First-principles data

According to r²SCAN, an O atom (bonded to 1 In, 1 Ga and 1 Zn; 3.47 Å from the defect) at an O vacancy holding one H (charge -1; as H on metal; the missing O was bonded to 3 In and 1 Ga; nearest metals Ga at 2.0 Å, Ga at 2.2 Å, In at 2.3 Å, In at 2.3 Å and In at 2.9 Å) in InGaZnO4 with an amorphous structure (remark: not checked against measurements; a learned potential made the glass; metals trap two of the electrons, and in HSE06 such forms are almost never as stable as charge +1; includes a lasting rearrangement of the glass; without the cell's charged background, about 0.2 eV higher per unit of positive charge; with the core hole its sign may differ) has an initial-state O 1s core-level shift (CLS) from the mean O binding energy in the defect-free film of -0.69 eV and an initial-state oxygen 1s core-electron binding energy minus that of the same atom without the defect of 0.33 eV.